crystal & space group & functional & result & experiment \\
\hline
InGaAl2O6 & R-3 & r²SCAN & theoretical largest spacing between adjacent energy levels near the Fermi level 3.951 eV; theoretical energy of the lowest unoccupied state relative to the highest occupied state 3.951 eV & - \\
LaZr₂Sn & Cmcm & GGA-PBEsol & softest optical mode frequency at q = 0 (negative if unstable) 46.49 cm⁻¹ & - \\
rock-salt PbSe & Fm3̄m & GW (G₀W₀@r2SCAN) & theoretical largest spacing between adjacent energy levels near the Fermi level 0.727 eV; theoretical energy of the lowest unoccupied state relative to the highest occupied state 0.727 eV & band gap = 0.27 eV (cubic, 300 K) \\
Zn₆S₃Se₂Te & Cm & DD-PBE0 & theoretical largest spacing between adjacent energy levels near the Fermi level 2.042 eV; theoretical energy of the lowest unoccupied state relative to the highest occupied state 2.042 eV & - \\